Q: What does rev-vdW-DF2 give for a neutral S interstitial in Sc8P3Te3S in R-3m (30-atom cell)?
A: The electronic DOS in a window of about ±0.4 eV centered on the Fermi energy is 0.500 states/eV per atom.

Task: estimate the r²SCAN result for tetragonal NbZrN(1 0 0) surface in P4/nmm, No. 129 (6.6 Å thick film).
Answer: work function φ 3.18 eV

Task: estimate the GGA-PBEsol result for a Pd substitutional on Cu in orthorhombic CuSrO2 (1 in every 8 substituted).
Answer: substitutional energy 0.48 eV

Task: estimate the GGA-PBEsol result for monoclinic Co2Sc2Si in C2/c, No. 15.
Answer: E_form -0.66 eV atom⁻¹

Q: What does HSE give for monoclinic VMn2PO7 in Cm, No. 8?
A: The computed largest spacing between adjacent energy levels near the Fermi level is 3.000 eV, the computed HOMO-LUMO energy gap ΔEHL is 3.000 eV and the max. atomic spin moment ms is 4.382 μB.

Q: What does HSE give for triclinic Al2ZnAu8(1 0 0) surface in P-1, No. 2 (9.0 Å thick film) (remark: doubtful: the cells may differ in a second way, such as a distortion that only some of them made, so their differences needn't come from the stated change)?
A: The electronic DOS in a window of about ±0.2 eV centered on the Fermi energy is 0.233 states/eV per atom.

Task: estimate the GGA-PBEsol result for tetragonal GaCuPt2(1 0 0) surface in I4/mmm, No. 139 (9.9 Å thick film) (remark: doubtful).
Answer: electronic DOS in a window of about ±0.2 eV centered on the Fermi energy 0.408 states/eV per atom

Task: estimate the r²SCAN result for monoclinic AlNi6Te2 in Cm, No. 8.
Answer: cell length a 5.234 Å, unit-cell edge length b 5.234 Å and unit-cell edge length c 9.769 Å

Task: estimate the GGA-PBEsol result for monoclinic Co3PdSiGe3(0 1 0) surface in Cm, No. 8 (3.6 Å thick film) (remark: doubtful: this method may have relaxed the cell to another structure than the given one).
Answer: electronic DOS in a window of about ±0.2 eV centered on the Fermi energy 1.008 states/eV per atom

Task: estimate the HSE result for a neutral Se monovacancy (site 1 of 3) in monoclinic PtSc6Se5 in C2/m, No. 12 (periodic cell with 36 atoms).
Answer: electronic DOS in a window of about ±0.4 eV centered on the Fermi energy 0.344 states/eV per atom

Q: What does optB88-vdW give for tetragonal PtTa8(1 0 0) surface in I4/mmm, No. 139 (9.6 Å thick film)?
A: The work function φ is 4.20 eV.

Q: What does HSE give for an Al substitutional on Cd in orthorhombic Zn3CdS3Se in Pma2, No. 28 (1 in every 4 substituted) (remark: doubtful: it includes the strain energy of another functional's geometry)?
A: The substitutional energy is 0.79 eV.

Task: estimate the HSE result for a vanadium substitutional on Mo (site 4 of 5) in trigonal Mo5WTa2N8 in P3m1, No. 156 (dopant: V, 20%).
Answer: electronic DOS in a window of about ±0.4 eV centered on the Fermi energy 0.267 states/eV per atom

Task: estimate the GGA-PBEsol result for a neutral P monovacancy in hexagonal Fe3W2P in P6_3/mmc, No. 194 (pure-element reservoirs, 36-atom supercell).
Answer: ΔEf 3.74 eV

Task: estimate the LDA result for a neutral Co monovacancy in trigonal Co3YLa7 in P3, No. 143 (pure-element reservoirs, 33-atom supercell) (remark: doubtful: it includes the strain energy of another functional's geometry).
Answer: ΔEf 0.10 eV

Task: estimate the AM05 result for MgHg4Se5 in I-4m2.
Answer: computed bandgap energy 0.00 eV